formula; space group; case; theory; remark; net magnetic moment of the simulation cell (spin only) [μ_B]; maximum spin magnetic moment on a single atom [μ_B]
ordered Si0.5Ge0.5; P3m1, no. 156; neutral vacant germanium site (Va_Ge), cell size N_atoms = 36; DFT-PBE; doubtful; 0.500; 0.100